{"compound": "an adlayer of PhMe on Mo(110)", "system": "1.75 nm² cell", "method": "rev-vdW-DF2", "WF at 0.6 per nm² [eV]": 4.33, "adsorbate Bader charge, averaged over the adlayer, at 0.6 adsorbates/nm² [e]": -0.91, "WF at 1.1 per nm² [eV]": 3.99, "adsorbate Bader charge, averaged over the adlayer, at 1.1 adsorbates/nm² [e]": -0.99, "WF at 1.7 per nm² [eV]": 3.63, "adsorbate Bader charge, averaged over the adlayer, at 1.7 adsorbates/nm² [e]": -1.03}
{"compound": "atomic hydrogen overlayer on the copper (111) surface", "system": "in-plane cell area 0.9 nm²", "method": "rev-vdW-DF2", "remark": "at best metastable in rev-vdW-DF2", "WF at 20.0 per nm² [eV]": 4.74, "adsorbate Bader charge, averaged over the adlayer, at 20.0 adsorbates/nm² [e]": -0.21, "WF at 22.2 per nm² [eV]": 4.46, "adsorbate Bader charge, averaged over the adlayer, at 22.2 adsorbates/nm² [e]": -0.19}
{"compound": "initially unpassivated aluminum (111) surface with nitrogen adsorbed to an areal density of 14.5 atoms/nm²", "system": "surface area of 0.83 nm² per cell", "method": "RPBE//r²SCAN+rVV10", "remark": "a rebuilt layer, which a real surface needn't reach; r2SCAN+rVV10 missed its lab check on level shifts", "work function (WF) [eV]": 3.60, "work-function difference, modified minus unmodified surface [eV]": -0.42}
{"compound": "atomic carbon overlayer on the ruthenium (101̄1) surface", "system": "in-plane cell area 0.93 nm²", "method": "rev-vdW-DF2", "WF at 7.6 per nm² [eV]": 5.73, "adsorbate Bader charge, averaged over the adlayer, at 7.6 adsorbates/nm² [e]": -0.64}